When cubic Ti2Cu3NiAl2 (Pn-3m) is calculated with DFT (PBEsol) (remark: doubtful), the TiCu2Al–TiNi2Al mixing energy (Fm-3m endmembers as reference) is -8.974 meV atom⁻¹.